First-principles data

optB88-vdW//r2SCAN+rVV10 predicts that the reaction [C4H9S]* + Ru(EtCp)2 → EtCp* + [C4H9S]Ru(EtCp) (Ru(EtCp)2 = bis(ethylcyclopentadienyl)ruthenium) at a full inhibitor layer of butanethiol (bound by BuSH → C4H9S* + ½ H2; 5.0 per nm²) on Mo(110)-(2×1)-O (0.5 ML, threefold hollow sites) (A = 1.82 nm² per cell) (remark: not checked against measurements; a product has no bond to the surface, and might desorb) has an overall reaction energy, separated reactants to separated products of 3.25 eV. optB88-vdW//r2SCAN+rVV10 predicts that the reaction [C6H9]* + RuO4 → [C6H9]O2RuO2* at a full inhibitor layer of 1-hexyne (bound by BuCCH → C6H9* + ½ H2; 5.6 per nm²) on pristine TiN(100) (A = 1.78 nm² per cell) (remark: not checked against measurements; other bonds change too) has a reaction energy to the adsorbed products, relative to the separated reactants of -5.36 eV. HSE06-D3(BJ)//r2SCAN+rVV10 gives the reaction [C6H4N3]* + Hf(NMe2)4 → NMe2* + [C6H4N3]Hf(NMe2)3* (Hf(NMe2)4 = tetrakis(dimethylamido)hafnium) at a full inhibitor layer of benzotriazole (bound by benzotriazole + OH* → C6H4N3* + H2O; 4.2 per nm²) on amorphous HfO2 film surface with an areal OH density of 6.7/nm² (A = 1.19 nm² per cell) (remark: not checked against measurements; a product has no bond to the surface, and might desorb; one patch of a glass that a learned potential made) a reaction energy to the adsorbed products, relative to the separated reactants of -0.63 eV. HSE06-D3(BJ)//r2SCAN+rVV10 predicts that the reaction O-H* + MoO2Cl2 → O-MoO2Cl* + HCl at a full inhibitor layer of butylsilane (bound by SiH3(nBu) + H* → SiC4H11* + H2; 2.7 per nm²), less one molecule per cell, on amorphous Al2O3 with 7.2 OH per nm² (1.11 nm² cell) (remark: not checked against measurements; one patch of a glass that a learned potential made; the slab has a lower form) has a reaction energy to the adsorbed products, relative to the separated reactants of -0.54 eV. ωB97M-V//r2SCAN+rVV10 gives the reaction MoOCl4 → MoOCl4* (with its Mo=O added across a bond of the surface's Si, which opens) on a-SiO2 with 4.1 F/nm² (A = 1.45 nm² per cell) (remark: not checked against measurements; one patch of a glass that a learned potential made; the slab has a lower form) a reaction energy to the adsorbed products, relative to the separated reactants of 0.40 eV. rev-vdW-DF2//r2SCAN+rVV10 predicts that the reaction Ir(MeCp)(chd) → C12H14Ir* + H* (by C-H scission; Ir(MeCp)(chd) = (1,3-cyclohexadiene)(methylcyclopentadienyl)iridium) on clean (0001) facet of Ru (A = 1.01 nm² per cell) (remark: not checked against measurements) has a ΔE_rxn (separated reactants → adsorbed products, surface annealed) of -3.39 eV. optB88-vdW//r2SCAN+rVV10 predicts that the reaction [C6H6N]* + HfI4 → I* + [C6H6N]HfI3* at a full inhibitor layer of aniline (bound by aniline → C6H6N* + ½ H2; 2.7 per nm²) on clean (110) facet of W (A = 1.48 nm² per cell) (remark: not checked against measurements) has a reaction energy to the adsorbed products, relative to the separated reactants of -1.36 eV. r2SCAN+rVV10 gives the reaction O-[C4H12NSi]* + Hf(NMe2)4 → O-Hf(NMe2)3* + [C4H12NSi]NMe2 (Hf(NMe2)4 = tetrakis(dimethylamido)hafnium) at a full inhibitor layer of bis(dimethylamino)dimethylsilane (bound by SiMe2(NMe2)2 + H* → SiC4H12N* + C2H7N; 2.0 per nm²), less one molecule per cell, on amorphous MoO3 with 4.1 OH per nm² (a model of molybdenum's native oxide) (1.46 nm² cell) (remark: not checked against measurements; may be too low, as electrons probably enter the slab's coarsely sampled conduction band; one patch of a glass that a learned potential made) a reaction energy to the adsorbed products, relative to the separated reactants of -1.27 eV. rev-vdW-DF2//r2SCAN+rVV10 predicts that the reaction [C6H6N]* + CoCp(CO)2 → C5H5* + [C6H6N]Co(CO)2 (CoCp(CO)2 = dicarbonyl(cyclopentadienyl)cobalt) at a full inhibitor layer of aniline (bound by aniline → C6H6N* + ½ H2; 5.4 per nm²), less one molecule per cell, on bare Cu(111) (1.48 nm² cell) (remark: not checked against measurements) has an overall reaction energy, separated reactants to separated products of 1.67 eV.